First-principles data

HSE06 on r²SCAN geometries gives an In atom (bonded to 5 O; 3.93 Å from the defect) at an O vacancy (charge +2; the missing O was bonded to 1 In, 1 Ga and 2 Zn; nearest metals Ga at 2.2 Å, In at 2.4 Å, Zn at 2.7 Å, Zn at 2.9 Å and Ga at 3.3 Å) in a-InGaZnO4 (cooling rate 270 K/ps) (remark: such values missed their lab check, which had only other elements; a learned potential made the glass) an indium-115 quadrupolar coupling C_Q of 230 MHz.